DFT results

Compound	Space group	Functional	Remark	Mixing energy relative to Si5Ge3Sn2 and Si5C3Sn2 in the Imm2 structure [meV/atom]
Si5GeC2Sn2	No. 44	DFT-r2SCAN	doubtful: it includes the strain energy of another functional's geometry	-40.49